Computed values

[r²SCAN+U] BaMoO4 [P2_1/c, No. 14]: net magnetic moment μ = 0.0 μB per atom
[r2SCAN] Cs8AuTl3In8 [R-3c], temperature: 300: lattice thermal conductivity along the c axis at 300 K (BTE, r2SCAN) = 0.17 W m-1 K-1